Computed values

| Formula | Symmetry | Theory | Formation energy per atom [eV/atom] |
|---|---|---|---|
| Ba1 Ni1 S3 | P6₃/mmc | PBEsol | -0.99 |